DFT results

Pb$_{5}$Pt$_{2}$ (R$\bar{3}$m), fixed Pt$_{2}$Sn$_{5}$ cell / r2SCAN+rVV10 / N(E) within ~0.2 eV of E$_{F}$: 0.397 states/eV per atom
Al$_{3}$NAs$_{2}$ (P$\bar{3}$m1) / PBEsol / N(E) within ~0.2 eV of E$_{F}$: 0.279 states/eV per atom
tetragonal ZrTaNi2Ge4 (P4mm) / PBEsol / N(E) within ~0.2 eV of E$_{F}$: 0.753 states/eV per atom
GaAlCoSc (Cmc2$_{1}$) / PBEsol / N(E) within ~0.2 eV of E$_{F}$: 0.701 states/eV per atom
Al$_{2}$CuTi$_{2}$ (R3m), +1% axial strain in the [0001] direction / PBEsol / N(E) within ~0.2 eV of E$_{F}$: 0.831 states/eV per atom / E$_{strain}$: 1.039 meV per atom / uniaxial stress (tension positive): 2.038 GPa
Ni$_{2}$PtCoSi$_{4}$ (I4mm), +2.4% (001) biaxial strain / r2SCAN / N(E) within ~0.2 eV of E$_{F}$: 0.309 states/eV per atom / E$_{strain}$: 12.47 meV per atom / mean in-plane stress σ$_{∥}$ (positive = tensile): 6.466 GPa
Ti2Nb3Ru5 (P4/mmm) / PBEsol+SOC / N(E) within ~0.2 eV of E$_{F}$: 0.939 states/eV per atom
SnNiAu$_{2}$ (R3m), shear strain of +1.8% between the [1$\bar{1}$00] and [0001] directions / PBEsol+SOC / N(E) within ~0.2 eV of E$_{F}$: 0.563 states/eV per atom / mean carrier speed at the Fermi energy: 5.944 10⁵ m/s
InZr$_{2}$ (Cmcm) / PBEsol / N(E) within ~0.2 eV of E$_{F}$: 0.936 states/eV per atom
InNiPd$_{2}$ (P4/mmm), fixed Pd$_{2}$AuIn cell / PBEsol / N(E) within ~0.2 eV of E$_{F}$: 0.977 states/eV per atom / mean carrier speed at the Fermi energy: 2.576 10⁵ m/s / spin polarisation in the vicinity of the Fermi level: -56.47 % / isotropic shear modulus μ (Hill approximation): 40.23 GPa / E$_{Hill}$: 106.2 GPa / C$_{11}$: 134.5 GPa
Cu$_{2}$CaSi$_{2}$ (I4/mmm), at 16 GPa / PBEsol / N(E) within ~0.2 eV of E$_{F}$: 0.284 states/eV per atom
Ru$_{2}$YBP (Cmcm) / PBEsol / N(E) within ~0.2 eV of E$_{F}$: 0.474 states/eV per atom / isotropic shear modulus μ (Hill approximation): 76.42 GPa / E$_{Hill}$: 203.3 GPa / ν$_{H}$: 0.330 / aggregate compressional wave velocity V$_{P}$: 6.330 km s⁻¹ / speed of sound (shear waves, polycrystal): 3.187 km s⁻¹
GaCoFeV (F$\bar{4}$3m), +0.8% axial strain in the [001] direction / PBEsol / N(E) within ~0.2 eV of E$_{F}$: 0.819 states/eV per atom / mean carrier speed at the Fermi energy: 1.470 10⁵ m/s / spin polarisation in the vicinity of the Fermi level: 79.84 % / maximum site-projected spin moment: 0.546 μ_B / E$_{MCA}$ (positive: easy axis, negative: easy plane): 0.004 meV per atom / E$_{MCA}$/V (easy axis positive): 0.058 MJ/m³
TaMoS$_{2}$Se$_{2}$ (P$\bar{6}$m2), +1.6% (0001) biaxial strain / rev-vdW-DF2 / N(E) within ~0.2 eV of E$_{F}$: 0.500 states/eV per atom / E$_{strain}$: 6.894 meV per atom / mean in-plane stress σ$_{∥}$ (positive = tensile): 3.502 GPa
SnCuCoCr (P4/nmm) / r2SCAN / N(E) within ~0.2 eV of E$_{F}$: 0.516 states/eV per atom / spin polarisation in the vicinity of the Fermi level: 39.57 % / maximum site-projected spin moment: 3.207 μ_B
NbPt2Se3Te3 (P3m1) / r2SCAN+D3(BJ) / N(E) within ~0.2 eV of E$_{F}$: 0.445 states/eV per atom
L10 RhTi, -1.5% axial strain in the [001] direction / HSE06 (remark: doubtful: the average over energy may be far from the value at the Fermi level itself, and can even change the other way) / N(E) within ~0.2 eV of E$_{F}$: 0.763 states/eV per atom
CdAsP (C2) / LDA / N(E) within ~0.2 eV of E$_{F}$: 0.311 states/eV per atom
Hf3Co2Ga3 (P-62m), on the lattice of Ti3Co2Ga3 / r2SCAN / N(E) within ~0.2 eV of E$_{F}$: 0.383 states/eV per atom
Zr$_{2}$GeC MAX phase (P6$_{3}$/mmc), +2.25% biaxial strain parallel to (0001), zero out-of-plane strain / WC / N(E) within ~0.2 eV of E$_{F}$: 0.394 states/eV per atom
Li$_{3}$Ag$_{5}$ (P4/mmm), +1% (110) biaxial strain / HSE06 / N(E) within ~0.2 eV of E$_{F}$: 0.284 states/eV per atom
GaNi$_{2}$W (P4/mmm) / r2SCAN / N(E) within ~0.2 eV of E$_{F}$: 0.808 states/eV per atom / mean carrier speed at the Fermi energy: 4.019 10⁵ m/s / isotropic shear modulus μ (Hill approximation): 87.50 GPa / E$_{Hill}$: 232.1 GPa / C$_{11}$: 348.8 GPa / C$_{12}$: 151.1 GPa
fcc nickel / LDA (VWN) / N(E) within ~0.2 eV of E$_{F}$: 1.705 states/eV per atom / mean carrier speed at the Fermi energy: 2.781 10⁵ m/s / spin polarisation in the vicinity of the Fermi level: -79.74 % / maximum site-projected spin moment: 0.640 μ_B; vs observed: ordered moment 0.6 μB (fcc, for Ni, 0 K, neutron diffraction)
Ta2WMoN4 (P3m1) / r2SCAN-L / N(E) within ~0.2 eV of E$_{F}$: 0.314 states/eV per atom
Cu$_{2}$TlRbF$_{6}$ (I422), at 4 GPa / PBEsol / N(E) within ~0.2 eV of E$_{F}$: 0.321 states/eV per atom
HfTe (P4/nmm), +3.6% biaxial strain in the (001) plane, other dimensions held / rVV10 / N(E) within ~0.2 eV of E$_{F}$: 0.755 states/eV per atom / E$_{strain}$: 41.69 meV per atom / mean in-plane stress σ$_{∥}$ (positive = tensile): 6.623 GPa
Ti3Co7 (C2/m) / PBEsol / N(E) within ~0.2 eV of E$_{F}$: 1.101 states/eV per atom
HfTi$_{2}$PbO$_{6}$ (Fm$\bar{3}$m), at 8 GPa / LDA (remark: doubtful) / N(E) within ~0.2 eV of E$_{F}$: 0.540 states/eV per atom / maximum site-projected spin moment: 0.000 μ_B
PtRhFe (I4mm), shear strain of +3.6% between the [001] and [100] directions / LDA (VWN) (remark: not the ground state) / N(E) within ~0.2 eV of E$_{F}$: 1.354 states/eV per atom / mean carrier speed at the Fermi energy: 3.415 10⁵ m/s / spin polarisation in the vicinity of the Fermi level: 24.90 % / maximum site-projected spin moment: 2.477 μ_B
Pb$_{2}$Se$_{3}$ (R$\bar{3}$c), +0.5% (0001) biaxial strain / HSE06 / N(E) within ~0.2 eV of E$_{F}$: 0.648 states/eV per atom
Ag7Cu (R-3m) / LDA / N(E) within ~0.2 eV of E$_{F}$: 0.266 states/eV per atom
Ti2V2SiGe (I4mm) / PBEsol / N(E) within ~0.2 eV of E$_{F}$: 0.560 states/eV per atom